First-principles data

compound  symmetry  theory  result  experiment
Cu  -  PBE  bulk elastic modulus 138 GPa  bulk modulus 137 GPa (fcc, 298 K)
barium strontium titanium oxide (Ba2SrTi3O9)  Cmmm, orthorhombic  HSEsol  calculated minimum direct band gap 3.287 eV  -